With r²SCAN+rVV10, we obtain for MoSe2 (C2/m) a magnetization M of 0.00 μ_B/atom.
With hybrid DFT (HSE06), we obtain for AlAsO4 (Cmcm, no. 63) a magnetization M of 0.00 μ_B/atom.
With r²SCAN+rVV10, we obtain for SrTiCl6 (P42/m, no. 84) a magnetization M of 0.00 μ_B/atom.
Calculations on Sr3In8Pb2Te3 (P4/mmm, no. 123) with r²SCAN+rVV10 yield a magnetization M of 0.00 μ_B/atom.
With DFT (r2SCAN), we obtain for SrAlSi (P-6m2, no. 187) a magnetization M of 0.00 μ_B/atom.
Calculations on Rb4K6Tl5Cl15 (Immm, no. 71) with r²SCAN+rVV10 yield a magnetization M of 0.00 μ_B/atom.
Calculations on KNa2PS4 (Pmn21, no. 31) with r²SCAN+rVV10 yield a magnetization M of 0.00 μ_B/atom.
Calculations on Zr2CuH (I-4m2, no. 119) with DFT (r2SCAN) yield a magnetization M of 0.00 μ_B/atom.
Calculations on LaSBr (P21/c, no. 14) with DFT (r2SCAN) yield a magnetization M of 0.00 μ_B/atom.
With DFT (r2SCAN), we obtain for NaLiAu (Pnma, no. 62) a magnetization M of 0.00 μ_B/atom.
With r²SCAN+rVV10, we obtain for InSBr (Pmmn, no. 59) a magnetization M of 0.00 μ_B/atom.
Calculations on Tl4ZnBr2Cl4 (Pmn21, no. 31) with r²SCAN+rVV10 yield a magnetization M of 0.00 μ_B/atom.
With DFT (r2SCAN), we obtain for LiPO3 (Cc) a magnetization M of 0.00 μ_B/atom.
Calculations on Sr2ThTe4 (Cmmm) with DFT (r2SCAN) yield a magnetization M of 0.00 μ_B/atom.
Calculations on Ba3VPt4 (I-43m, no. 217) with DFT (r2SCAN) (remark: the magnetic order is undecided) yield a magnetization M of 0.00 μ_B/atom.
Calculations on YSbF6 (Pm, no. 6) with DFT (r2SCAN) yield a magnetization M of 0.00 μ_B/atom.